Calculated properties

beta-Ga2O3 (space group C2/m), Li_{Ga}-Al_{Ga} associate, charge -1, spin 1/2, on the Ga site with 4 O at a mean 1.84 Å and the Ga site with 6 O at a mean 2.00 Å, about C1 symmetry, nucleus: Ga with 6 O at 1.92 to 2.09 Å, 2.01 Å from the atom with the most spin by DD-PBE0 on HSE06 geometries -> ⁶⁹Ga quadrupolar coupling constant CQ 12.9 MHz, spin density integrated over the atom's Voronoi cell -0.007 electrons
cubic zinc-blende AlN with 25% of the cations substituted by Be and 25% by Sn, stress-free, one quasi-random Al24Be12Sn12N48 cell by r2SCAN+rVV10 (remark: not checked against measurements) -> energy relative to the wurtzite-type (B4) structure 28.9 meV per formula unit
TiAl3 (space group I4/mmm), vacancy-mediated migration of Rh, starting from Rh on Al's site and a vacancy of Al, whose lowest pair has Rh moved to Ti's site, rich limits set by the pure elements or spontaneous vacancies, ignoring other compounds by PBEsol on r2SCAN geometries (remark: the same calculation in r2SCAN missed its lab check; diffusion in real samples may be far faster) -> activation energy of diffusion with equilibrium vacancies, Ti-rich 2.84 eV, activation energy of diffusion with equilibrium vacancies, Al-rich 3.38 eV
Al(CH3)Cl2(ad) → Al(CH3)Cl(ad) + Cl(ad) on Al/Co-terminated CoAl(110) precovered with 13.2 × 10¹⁴ Al atoms/cm², 0.91 nm² cell by RPBE//rev-vdW-DF2 (remark: the saddle has no imaginary mode on a rigid slab; the clean surface was searched harder than the layer; a reactant or product has no intact minimum; the clean surface's value is doubtful; further bonds break past the saddle) -> ETS(covered) − ETS(clean), both relative to the gas phase -0.06 eV
Ga-Zn-O in the amorphous phase (Ga:Zn at. ratio 1:2), O atom (bonded to 1 Ga and 2 Zn; 2.88 Å from the defect) at an O vacancy with one H 2.1 Å away (charge +1; as H on metal; the missing O was bonded to 3 Ga; the metals nearest to the vacant site are Ga at 1.9 Å, Ga at 2.2 Å, Ga at 2.4 Å, Zn at 2.6 Å and Zn at 2.7 Å) by LAK on r2SCAN geometries (remark: such values missed their lab check; a learned potential made the glass) -> NQCC C_Q for ¹⁷O 4.20 MHz
3C-SiC (space group F-43m), Co on Si's site, neutral, 1 unpaired electron by r2SCAN + T-matrix (remark: not checked against measurements; leaves out scattering by the defect's spin or reorientation; rough, as its spin state depends on the k-points; rough, as a distortion around the defect is nearly unstable) -> lowest resonant phonon-scattering frequency, sharp or broad, from the scattering phase shifts 2.1 THz
N on O's site near the interface of amorphous SiO2 on amorphous InGaZnO4 (model 2), 3.5 Å into the amorphous InGaZnO4 from interface 1 by DFT-HSE06 (remark: one site in one model; the glass itself may hold the carrier; the defect moves or rebonds away from this site; includes a wider rearrangement of the stack; an unsure charge correction; this method missed its lab check) -> thermodynamic charge-state transition energy (+7/+5) measured from the valence band top of amorphous InGaZnO4 0.09 eV
hydrogenated amorphous silicon carbonitride (SiCN:H) with 21% H (modelled as Si46N32C26H28), one Xe atom, at one cell's bottleneck, in a ring of 11 Si, 4 C and 7 N atoms, centred 1.66 Å from the nearest atom of the undisturbed glass, closest contact Xe to H 2.37 Å by r2SCAN+rVV10 (remark: the glass is a bond-switching model; counted from a lower form of the glass) -> length of the jump through the saddle point 5.2 Å, max. net displacement of a matrix atom in the diffusion jump 0.7 Å, hopping barrier for that one jump from its shallower minimum, using coarser settings 0.03 eV, migration energy Em for that individual jump from its deeper side, computed with coarser settings 4.26 eV